Computed values

With DFT (r2SCAN), we obtain for In4S2Te3Se (P1) (+2% biaxial strain in the (010) plane) a calculated smallest direct gap of 1.397 eV.
Calculations on Sn3Pb7 (C2/m) ((001) plane strained biaxially by -2%) with DFT (r2SCAN) (remark: without LO-TO splitting) yield a highest optical phonon frequency at Γ of 77 cm-1.